PBEsol run on FeH2InS4 in Pm, No. 6 finished: energy of formation = -0.29 eV per atom
PBEsol run on rock salt vanadium carbide in Fm-3m, No. 225, 5 GPa finished: lattice constant a = 4.096 Å, density = 6.086 g/cm³, mean distance to the nearest neighbour = 2.048 Å, shortest distance from C to its first shell of neighbours = 2.048 Å, longest distance from C to its first shell of neighbours = 2.048 Å, change in volume = -1.466 % [measured: VC (Fm-3m) at ambient pressure: a = 4.182 Å (293 K); VC (cubic, Fm-3m) at ambient pressure: density = 5.71 g/cm³ (theoretical density)]
PET-OMAD-S (machine-learned potential) run on cesium silver bismuth iodide in P4/mmm, No. 123 finished: bulk modulus = 19 GPa
optB86b-vdW run on CoMnCSe in Pmn21, on the lattice of CoMnCTe finished: net moment = 0.60 μB per atom
SevenNet-l3i5 (machine-learned potential) run on O9SnSr3Ti2 in P4/mmm, No. 123, (001) in-plane biaxial strain of +3% finished: energy relative to the unstrained cell = 21.90 meV/atom, mean in-plane stress, positive in tension = 8.669 GPa
HSE06@PBE run on Zn2SSe in P-4m2, -1% biaxial strain in the (001) plane finished: calculated band gap = 2.52 eV
SevenNet-0 (machine-learned potential) run on AlGaIn2O6 in R3, No. 146 finished: volume = 11.1 Å³ per atom
r²SCAN run on Au2GeInLa2 in P3m1, No. 156, [1-100] axis strained uniaxially by +2% finished: mean transverse strain = -0.841 %
MACE-MPA-0 (machine-learned potential) run on CuH2Li in P4/mmm, No. 123 finished: elastic constant C44 = 29.21 GPa, Poisson's ratio (Hill average) = 0.254, longitudinal speed of sound in a polycrystal = 5.778 km/s, transverse speed of sound in a polycrystal = 3.320 km/s, elastic Debye temperature = 541.7 K
mBJ run on CuGaMg4O6 in P2/m, No. 10, 8 GPa finished: mean electron mass = 0.50 electron masses
r²SCANh run on ordered Hf0.5Zr0.5O2 in Pc, No. 7 finished: calculated smallest direct gap = 5.259 eV
PBE+D3(BJ) run on AuO3S in P21/m, No. 11 finished: volume = 14.0 Å³ per atom